First-principles data

Crystal & Case & Functional & Remark & E$_{seg}$ vs. substitutional solute in bulk Al$_3$Sc (E$_{seg}$ < 0: segregation favored) [eV] \\
\hline
Al$_3$Sc (L12, Cu3Au structure type), Σ5 (210)[001] symmetric tilt GB, Zn on Sc site & substituting on the most compressed Sc site, one solute atom per 1.12 nm² & r2SCAN & not checked against measurements; the solute relaxes over 1 Å off that site & -0.98 \\